Simulation summary

| crystal | space group | system | method | remark | result |
|---|---|---|---|---|---|
| SrAl4O7 (strontium dialuminate) | C2/c | Au_Al (site 1 of 2), substitution level 1/8 | r²SCAN+rVV10 | - | calculated gap between the highest occupied and lowest unoccupied levels 1.528 eV |
| Pb3Sn3S4Se2 | P-1 | Ga_Sn (next to 3 S and 3 Se), substitution level 1/9 | LDA | - | calculated gap between the highest occupied and lowest unoccupied levels 0.000 eV |
| ordered PbS0.75Se0.25 | Pmm2 | V_Se (q = 0), 32-atom simulation cell | rVV10 | - | calculated gap between the highest occupied and lowest unoccupied levels 0.000 eV |
| HfSe3 (hafnium triselenide) | P21/m | Al_Se (site 2 of 3), substitution level 1/24 | r²SCAN+D3(BJ)-ATM | - | calculated gap between the highest occupied and lowest unoccupied levels 0.000 eV |
| 2H-YCuO2 | P63/mmc | substitutional vanadium on the Cu site, substitution level 1/8 | HSE06 | - | calculated gap between the highest occupied and lowest unoccupied levels 1.288 eV; net μ_spin per cell 2 μB; maximum site-projected spin moment 1.911 μB |
| Rb2IrO2F4 | C2/m | S_O, substitution level 1/8 | r²SCAN0 | - | calculated gap between the highest occupied and lowest unoccupied levels 2.961 eV; net μ_spin per cell 4 μB; maximum site-projected spin moment 0.752 μB |
| HfSn2S2Se4 | P3m1 | P_S (next to 3 Hf), substitution level 1/8 | HSE06+D3(BJ) | - | calculated gap between the highest occupied and lowest unoccupied levels 0.000 eV |
| SnH2F2 | P21 | Ga_Sn, substitution level 1/6 | HSE06+D3(BJ) | - | calculated gap between the highest occupied and lowest unoccupied levels 2.093 eV; net μ_spin per cell 1 μB |
| BaGaSnH | P3m1 | As_Sn, substitution level 1/9 | vdW-DF2 | - | calculated gap between the highest occupied and lowest unoccupied levels 0.000 eV |
| In5Al2Sb7 | P1 | neutral Sb-on-In antisite (site 2 of 3), 42-atom cell | PBE0 | - | calculated gap between the highest occupied and lowest unoccupied levels 1.042 eV |
| CsZn4As3 | P4/mmm | Ra_Cs, substitution level 1/4 | HSE06 | - | calculated gap between the highest occupied and lowest unoccupied levels 0.000 eV |
| Cd2Ge2PAs3 | C2 | Si substituting for As (site 1 of 2), 1 in 12 | PBEsol | doubtful: the moment doesn't fit the electron count, so bands are partly filled on this k-mesh | calculated gap between the highest occupied and lowest unoccupied levels 0.000 eV |